D03 Ta3W (Fm-3m), dilute Al solute | DFT-r2SCAN | solution energy of Al: -0.52 eV | heat of solution of aluminum at its solubility limit: 0.39 eV | Al impurity relaxation volume Ω_rel: -2.1 Å^3
C49 hafnium disilicide (Cmcm), dilute solid solution of aluminum | DFT-r2SCAN | solution energy of Al: -0.15 eV | heat of solution of aluminum at its solubility limit: -0.15 eV | Al impurity relaxation volume Ω_rel: 2.2 Å^3
MoRu3 (P-6m2), dilute solid solution of aluminum | DFT-r2SCAN | solution energy of Al: -1.00 eV | heat of solution of aluminum at its solubility limit: 0.64 eV | Al impurity relaxation volume Ω_rel: 0.6 Å^3